Calculated properties

[r2SCAN+SOC] W2NbCN2 (space group Imm2): electronic density of states near the Fermi level (within about 0.4 eV) = 0.334 states/eV per atom
[LDA] AuMg2GaO4 (space group I-42m): electronic density of states near the Fermi level (within about 0.2 eV) = 0.147 states/eV per atom